HSE06@PBE run on Al2PAs (space group P3m1), (11-20) surface, 4.0 Å film finished: ionization energy = 6.28 eV
LDA run on CsCl-type VMn, (110) face, 6.0 Å slab (remark: doubtful) finished: surface energy = 3.62 J/m2